{"formula": "chalcopyrite CuAlTe2", "case": "(110) face, 4.3 Å film", "xc": "PBE", "electron affinity [eV]": 3.62}
{"formula": "A15 Mo3Ir", "case": "point defect Co_Ir, 1 in 8", "xc": "PBEsol", "density of states within about 0.4 eV of the Fermi level [states/eV per atom]": 1.080, "spin polarisation near the Fermi level [%]": -3.04, "net spin moment of the cell [μB]": 1.908}
{"formula": "tetragonal Ga3P2As", "sg": "I-4m2", "case": "(100) face, 3.9 Å film", "xc": "PW91", "ionization energy [eV]": 5.22}
{"formula": "trigonal BaCa2Sb2", "sg": "P-3m1", "case": "(11-20) face, 5.1 Å film", "xc": "HSE06@PBE", "electron affinity [eV]": 2.13}
{"formula": "tetragonal HfTiO4", "sg": "P-421m", "case": "(001) face, 18.5 Å film", "xc": "PBE", "theoretical band gap [eV]": 2.33, "observed": "HfTiO4 (orthorhombic, Pbcn): optical gap 3.42 eV (film, as deposited, indirect allowed transition, XPS Hf:Ti 0.48:0.52, optical absorption)"}
{"formula": "Cd6SSe5", "sg": "P3m1", "case": "neutral S-on-Se antisite (site 3 of 5), 36-atom cell", "xc": "HSE06@PBE", "theoretical widest gap near the Fermi level [eV]": 1.468, "theoretical gap between filled and empty levels [eV]": 1.468}
{"formula": "cubic Ag", "sg": "Fm-3m", "xc": "rSCAN", "mean Fermi velocity [10⁵ m/s]": 15.04}
{"formula": "rhombohedral PbSnSTe", "sg": "R3m", "xc": "GLLB-SC", "hole mass (harmonic mean over directions) [m_e]": 0.149}
{"formula": "hexagonal CaCuP", "sg": "P63/mmc", "case": "point defect Cd_Cu, 12.5% Cd", "xc": "PBE", "remark": "doubtful", "density of states within about 0.4 eV of the Fermi level [states/eV per atom]": 0.226}
{"formula": "tetragonal Cr2In", "sg": "I4/mmm", "case": "(110) face, 10.6 Å film", "xc": "PBEsol", "density of states within about 0.2 eV of the Fermi level [states/eV per atom]": 0.993}
{"formula": "rhombohedral PdNi", "sg": "R-3m", "case": "(11-20) face, 8.0 Å film", "xc": "PBE", "density of states within about 0.2 eV of the Fermi level [states/eV per atom]": 1.577, "spin polarisation near the Fermi level [%]": -78.81, "largest spin moment on one atom [μB]": 0.911}
{"formula": "hexagonal HfZrN2", "sg": "P-6m2", "case": "(11-20) face, 9.4 Å film", "xc": "optB88-vdW", "work function [eV]": 3.99}